First-principles data

| Compound | Symmetry | System | Theory | Remark | Result |
|---|---|---|---|---|---|
| reaction NH* + O* → OH* + N* on Rh(211) | - | - | harmonic transition-state theory on rev-vdW-DF2 | this method missed its lab check on barriers | log₁₀(k1/s⁻¹), forward step, per site with θ = 1 for each adsorbed reactant, T = 200 °C 8.0; log₁₀(k1/s⁻¹), forward step, per site with θ = 1 for each adsorbed reactant, T = 300 °C 8.8; log₁₀(k1/s⁻¹), forward step, per site with θ = 1 for each adsorbed reactant, T = 400 °C 9.4; log10 of the site-normalized backward rate constant in s⁻¹ at unit coverages, 300 °C 6.5 |
| cubic gallium antimonide (GaSb) | No. 216 | 1/6[11-2](111) slip, glide-set plane, n-type with a carrier density of 10×10²⁰ cm^-3 | r2SCAN meta-GGA | not checked against measurements | γ_usf with in-plane atomic positions held fixed and relaxation along the plane normal 1109 mJ/m²; fractional slip displacement at the energy maximum, relaxed only along the plane normal 0.5; maximum restoring stress, relaxation along the plane normal only 14.59 GPa; generalized stacking fault energy (GSFE) at the end of the slip path, relaxed only normal to the fault plane 42.8 mJ/m² |
| reaction MoF5(g) + e⁻ → MoF4⁺(g) + F⁻(g) + e⁻ | - | - | PBE0-D3(BJ)//ωB97X-D3(BJ) | not checked against measurements | thermodynamic threshold energy at 0 K 10.19 eV |
| gaseous ZrF2Cl2⁻ | - | doublet, anion of: dichlorodifluorozirconium | ωB97X-D3(BJ) | - | ZPVE 0.147 eV; lowest harmonic wavenumber ν̃_min 64 cm⁻¹; highest harmonic vibrational frequency 575 cm⁻¹ |